{"formula": "(2×1)-reconstructed silicon (100) surface with one chlorine atom bonded to each dimer atom", "case": "one impact of a neutral 35 eV Ar atom, incident along the normal, on a line that passes 1.91 Å from Si 1.2 Å below the top and 0.14 Å from Si 2.5 Å below the top, slab at 0 K, depths below the host's highest atom, negative above it", "xc": "r²SCAN molecular dynamics", "remark": "one trajectory, not a mean", "distance from the projectile to its nearest atom (at 1 fs) [Å]": 3.69, "distance from the projectile to its nearest atom (at 6 fs) [Å]": 3.26, "distance from the projectile to its nearest atom (at 11 fs) [Å]": 2.91, "distance from the projectile to its nearest atom (at 16.1 fs) [Å]": 2.69, "distance from the projectile to its nearest atom (at 21.2 fs) [Å]": 2.62, "distance from the projectile to its nearest atom (at 26.3 fs) [Å]": 2.74}